When Ti4WRu3 [P4/mmm] is calculated with AM05, the density of states within about 0.2 eV of the Fermi level is 0.539 states/eV per atom.

When hexagonal HfTi₂B₆ [P6/mmm, No. 191] is calculated with DFT-HSE06, the density of states within about 0.2 eV of the Fermi level is 0.110 states/eV per atom.

We ran r2SCAN+rVV10 on rhombohedral Pb₂Se₃ [R3̄m, No. 166] and found that its density of states within about 0.2 eV of the Fermi level is 0.529 states/eV per atom.

When tetragonal Ca₃Al [P4/mmm, No. 123] (at the lattice parameters of Ca₃Mg) is calculated with DFT-HSE06 (remark: doubtful), the density of states within about 0.2 eV of the Fermi level is 1.006 states/eV per atom.